First-principles data

According to r2SCAN+U, V₂MnAgO₇ (No. 5) has an effective density of valence states at 300 K of 1e+20 per cm³, a distance to the next valence band of its spin of 0.58 eV and a distance to the valence top of the other spin of 0.07 eV.